Calculated properties

Crystal  Space group  System  Method  Remark  Result
double perovskite Sr$_{2}$CaIrO$_{6}$  -  -  MACE-MPA-0 (machine-learned potential)  not the ground state  atomic volume 14 Å³/atom
Y$_{2}$Mg$_{3}$Si$_{2}$  C2/m  -  PET-OMat-S (machine-learned potential)  -  K$_{0}$ 59 GPa
MgSnSb$_{2}$  I$\bar{4}$2d  -  r2SCAN  -  G$_{VRH}$ 18.55 GPa; VRH-averaged elastic modulus E 48.34 GPa; single-crystal elastic constant C11 57.05 GPa; single-crystal elastic constant C12 32.45 GPa; single-crystal elastic constant C13 32.92 GPa
Fe$_{3}$CoPtNi$_{7}$  Pmmm  +0.5% biaxial strain in the (001) plane  HSE12s  -  calculated VBM–CBM gap 0.0 eV
Sr3Y2MoO9  P-3m1  on the lattice of Ba3Y2MoO9  r2SCAN  doubtful: two programs disagree under PBEsol  hole eff. mass (directional harmonic avg.) 1.385 mₑ
LiIn2F6  P321  -  r2SCAN  -  atomic volume 14 Å³/atom
CaInAsSe  R3m  -  r2SCAN  -  calculated VBM–CBM gap 0.7 eV
Au$_{9}$Li  Pmmm  -  PET-MAD-S 1.6 (machine-learned potential)  -  atomic volume 17 Å³/atom
HfVMo$_{2}$N$_{4}$  P3m1  -1% biaxial strain in the (0001) plane  r2SCAN  -  strain perpendicular to the (0001) plane 0.565 %
MoReS$_{2}$Te$_{2}$  Cm  -  rVV10  -  average DOS within approximately ±0.4 eV of the Fermi level 0.303 states/eV per atom; G$_{VRH}$ 27.78 GPa; VRH-averaged elastic modulus E 69.95 GPa; isotropic Poisson ratio (VRH) 0.259
Na$_{3}$Mn$_{2}$BiO$_{6}$  C2  +2.25% biaxial strain in the (001) plane, other dimensions held  PBEsol+DMFT  -  maximum long-time d-shell magnetic moment in the paramagnetic phase 3.924 μ_B; maximum equal-time d-shell moment 3.996 μ_B
TiSe3  Cmcm  -  LDA  -  atomic volume 20 Å³/atom
A15 Mo$_{3}$Al  Pm$\bar{3}$n  +2.25% biaxial strain in the (111) plane  PBEsol  -  atomic volume 15 Å³/atom
TiCo$_{2}$Si$_{6}$  P$\bar{3}$m1  -3% biaxial strain in the (11-20) plane  TM  -  average DOS within approximately ±0.2 eV of the Fermi level 0.355 states/eV per atom
RbKZnTe  F$\bar{4}$3m  -  MGGAC  doubtful  electron effective mass 0.41 mₑ
WAg  Pm$\bar{3}$m  at 6 GPa  r2SCAN  -  a-axis lattice constant 3.170 Å; density 15.20 g cm⁻³; ⟨d$_{NN}$⟩ 2.746 Å; shortest center-to-vertex distance in the W coordination polyhedron 2.746 Å; longest W–neighbour distance in the first coordination sphere 2.746 Å; dilatation ΔV/V -2.553 %